Simulation summary

SrMnZrN3 (P2_1/m), (001) surface, 14.6 Å film by PBEsol+DMFT → largest lasting moment of a d shell in the paramagnet 1.885 μB, largest instantaneous moment of a d shell 2.567 μB
sillimanite (Al2SiO5), vanadium dopant on a Si site, 1 in 4 by HSE06 → calculated gap between filled and empty levels 3.047 eV, net spin moment of the cell 1 μB, largest spin moment on one atom 0.765 μB
ordered Sr0.75Ca0.25O (Pm-3m) by rSCAN → volume 16.4 Å³/atom
Zr2TiSiO8 (Cmm2), point defect Nb_Ti, 1 in 4 by r²SCAN → net spin moment of the cell 1 μB, largest spin moment on one atom 0.422 μB
LaGa3 (C2/m), point defect Al_Ga (site 3 of 3), 1 in 24 by r²SCAN → substitution energy 0.20 eV
Sc2InAl2N5 (Imm2), point defect V_Al^{0} (site 2 of 2), 50-atom cell by r²SCAN → mean outward shift of the defect site's first shell of neighbours 0.167 Å, largest shift of a host atom 0.203 Å
CsLiTlBi (R3m), (11-20) surface, 4.9 Å film by HSE06 → ionization energy 3.56 eV
Ti3TaIn2 (P4/mmm), (110) surface, 9.3 Å film by OFR2 → density of states within about 0.2 eV of the Fermi level 1.406 states/eV per atom
Ba3Sc2TaO9 (P-3m1), point defect Ta_i^{0}, 30-atom cell by r²SCAN+SOC → density of states within about 0.4 eV of the Fermi level 0.097 states/eV per atom
Rh4SiP (R-3m), point defect As_P, 1 in 4 by optB86b-vdW (remark: doubtful: it includes the strain energy of another functional's geometry) → substitution energy 1.11 eV
Ca2RhPt3Si4 (P-4m2) by LDA → density of states within about 0.4 eV of the Fermi level 0.419 states/eV per atom
Heusler ScPd2In (Fm-3m), (110) surface, 4.6 Å film by vdW-DF3-opt1 → work function 4.02 eV